Simulation summary

According to a mean-field microkinetic model on optB88-vdW//rev-vdW-DF2 (worse than guessing on published processes), thermal ALD of MoSi2 on Mo/Si-terminated tetragonal MoSi2(110) from MoBr4, then SiH4, then H2 (doses: 10 Pa for 2 s then 100 Pa for 10 s then 100 Pa for 10 s, with 5 s purges) (remark: this model missed its lab check; growth from the precursor alone may be false; no growth of MoSi2; that may be false, as this functional puts deposition too far uphill) has a net areal density of Mo atoms added per cycle at 100 °C of 0.00 atoms/nm², a net areal density of Si atoms added per cycle at 100 °C of 0.00 atoms/nm², a net areal density of Mo atoms added per cycle at 200 °C of 0.00 atoms/nm², a net areal density of Si atoms added per cycle at 200 °C of 0.00 atoms/nm², a net areal density of Mo atoms added per cycle at 300 °C of 0.013 atoms/nm² and a net areal density of Si atoms added per cycle at 300 °C of 0.026 atoms/nm².